First-principles data

Ag2WBr6 [R-3, No. 148], +1.5% biaxial strain in the (0001) plane; LDA; E_strained − E_unstrained 2.196 meV atom⁻¹; mean biaxial stress (tension positive) 1.041 GPa
CaTiIrAl [P4/nmm], -0.5% biaxial strain in the (110) plane; PBEsol; E_strained − E_unstrained 0.584 meV atom⁻¹; mean biaxial stress (tension positive) -0.948 GPa
Hf2TaCo9 [R-3m, No. 166], +0.75% biaxial strain in the (0001) plane; PET-OMAD-S (machine-learned potential); E_strained − E_unstrained 1.984 meV atom⁻¹; mean biaxial stress (tension positive) 3.442 GPa
SnSb2O6 [C2/c, No. 15], -2.4% biaxial strain in the (001) plane, other dimensions held; MACE-MPA-0 (machine-learned potential); E_strained − E_unstrained 10.57 meV atom⁻¹; mean biaxial stress (tension positive) -5.553 GPa
Co4Pd [I4/mmm, No. 139], -0.75% biaxial strain in the (100) plane; PET-OMat-S (machine-learned potential); E_strained − E_unstrained 1.357 meV atom⁻¹; mean biaxial stress (tension positive) -2.473 GPa
SrSb4O6Br2 [I4/mmm], +0.75% biaxial strain in the (001) plane; r2SCAN+D3(BJ)-ATM; E_strained − E_unstrained 1.199 meV atom⁻¹; mean biaxial stress (tension positive) 1.424 GPa
1T-platinum disulphide, +4.5% shear strain between [11-20] and [0001]; optB88-vdW; E_strained − E_unstrained 3.030 meV atom⁻¹; shear stress σ_s 1.121 GPa
Y6ScInN8 [P2/m, No. 10], +1.6% uniaxial strain along [100], other dimensions held; PET-OMat-S (machine-learned potential); E_strained − E_unstrained 3.278 meV atom⁻¹; longitudinal stress in uniaxial tension (+) or compression (−) 4.585 GPa
Ga2AlN3 [P3m1, No. 156], +1% biaxial strain in the (0001) plane; PET-OMat-S (machine-learned potential); E_strained − E_unstrained 2.888 meV atom⁻¹; mean biaxial stress (tension positive) 4.023 GPa
GeSi4C [Imm2, No. 44], +2.4% uniaxial strain along [010]; PET-OMat-S (machine-learned potential); E_strained − E_unstrained 5.611 meV atom⁻¹; longitudinal stress in uniaxial tension (+) or compression (−) 4.363 GPa
In6AlAs6P [R3m], -3% biaxial strain in the (0001) plane, other dimensions held; PET-MAD-S 1.6 (machine-learned potential); E_strained − E_unstrained 23.10 meV atom⁻¹; mean biaxial stress (tension positive) -4.828 GPa
CsLiZrF6 [P312], -3% biaxial strain in the (0001) plane; PET-MAD-S 1.6 (machine-learned potential); E_strained − E_unstrained 5.418 meV atom⁻¹; mean biaxial stress (tension positive) -1.589 GPa
elemental tin (Sn) [Cmcm, No. 63], -3% biaxial strain in the (001) plane; PET-MAD-S 1.6 (machine-learned potential); E_strained − E_unstrained 15.89 meV atom⁻¹; mean biaxial stress (tension positive) -2.218 GPa
La2TaNbO8 [C2, No. 5], +1.6% biaxial strain in the (100) plane, other dimensions held; SevenNet-l3i5 (machine-learned potential); E_strained − E_unstrained 5.013 meV atom⁻¹; mean biaxial stress (tension positive) 3.320 GPa
inverse Heusler Fe2CoGe, +2% uniaxial strain along [001]; PET-OMat-S (machine-learned potential); E_strained − E_unstrained 1.861 meV atom⁻¹; longitudinal stress in uniaxial tension (+) or compression (−) 2.513 GPa
ZrNi4Sb [F-43m, No. 216], +2.4% biaxial strain in the (001) plane; PET-OMat-S (machine-learned potential); E_strained − E_unstrained 5.596 meV atom⁻¹; mean biaxial stress (tension positive) 2.783 GPa
Sr3Sc2O6 [I4/mmm, No. 139], +6.75% shear strain between [100] and [001]; PET-OMAD-S (machine-learned potential); E_strained − E_unstrained 9.521 meV atom⁻¹; shear stress σ_s 3.181 GPa
Sc4AsSe3 [Cmmm, No. 65], +3% uniaxial strain along [010], other dimensions held; SevenNet-l3i5 (machine-learned potential); E_strained − E_unstrained 8.222 meV atom⁻¹; longitudinal stress in uniaxial tension (+) or compression (−) 4.081 GPa
zirconium triselenide (ZrSe3), free-standing 2D crystal, +4.8% biaxial strain in its plane; PBEsol; E_strained − E_unstrained 36.83 meV atom⁻¹; mean in-plane stress (σ_xx + σ_yy)/2 (negative in compression) 4.453 N/m
wurtzite cadmium monoxide, +1% uniaxial strain along [11-20]; LDA; E_strained − E_unstrained 0.191 meV atom⁻¹; longitudinal stress in uniaxial tension (+) or compression (−) 0.409 GPa
USn [R-3m], +2.4% uniaxial strain along [0001]; SOGGA (remark: doubtful); E_strained − E_unstrained 7.737 meV atom⁻¹
MgCd2Zn2O5 [I-4m2, No. 119], +0.8% biaxial strain in the (001) plane; SCAN+rVV10; E_strained − E_unstrained 0.540 meV atom⁻¹; mean biaxial stress (tension positive) 0.587 GPa
SnGe2SeTe2 [Cm], -0.75% uniaxial strain along [010]; LDA; E_strained − E_unstrained 0.344 meV atom⁻¹; longitudinal stress in uniaxial tension (+) or compression (−) -0.563 GPa
GaAl5As6 [Pmm2, No. 25], +2.4% biaxial strain in the (001) plane; GFN1-xTB (tight binding); E_strained − E_unstrained 5.671 meV atom⁻¹; mean biaxial stress (tension positive) 1.657 GPa